Simulation summary

r2SCAN+rVV10 gives the RhIrS3 (0001) surface (No. 148) a surface energy γ of 1.4 J/m².
r2SCAN gives the YTcRu (1 1 0) surface (No. 63) a surface energy γ of 1.8 J/m².
r2SCAN gives the (110) surface of LiBO2 (I-42d) a surface energy γ of 0.9 J/m².
r2SCAN+rVV10 gives the (-111) surface of NF3 (P-1) a surface energy γ of 0.1 J/m².
r2SCAN+rVV10 gives the Sn2Sb (02-21) surface (No. 164) a surface energy γ of 0.6 J/m².
r2SCAN predicts that the Mg3H4O (0001) surface (No. 156) has a surface energy γ of 0.0 J/m².
r2SCAN gives the (10-10) surface of ScGa3S6 (P31) a surface energy γ of 0.4 J/m².
r2SCAN predicts that the V2Mo3 (01-18) surface (No. 166) has a surface energy γ of 3.2 J/m².
r2SCAN+rVV10 gives the (120) surface of Na5Ge2Se5 (P-1) a surface energy γ of 0.4 J/m².
r2SCAN gives the (100) surface of Y3Ni3InSb2 (Imm2) (no spin) a surface energy γ of 1.2 J/m².
r2SCAN gives the (210) surface of Ni5PdS4 (C2) (no spin) a surface energy γ of 0.9 J/m².
r2SCAN gives the Ag3In8Ga (0 1 0) surface (No. 5) a surface energy γ of 0.6 J/m².
r2SCAN gives the YTaRhIrSb2 (1 1 0) surface (No. 24) (remark: may be polar) a surface energy γ of 1.7 J/m².
r2SCAN predicts that the (30-31) surface of theta-TaN (P-6m2) has a surface energy γ of 3.2 J/m².
r2SCAN gives the ordered Mg0.5Zn0.5O (1 0 2) surface (No. 115) a surface energy γ of 1.7 J/m².
r2SCAN gives the Ta4Ga2C (1 1 0) surface (No. 227) a surface energy γ of 2.5 J/m².